Computed values

| Crystal | Symmetry | Case | Theory | Average isomer shift relative to Ru metal [mm/s] |
|---|---|---|---|---|
| Ga5CuRu4 | P4/mmm | Ru-99 Moessbauer spectrometry | r²SCAN | -0.60 |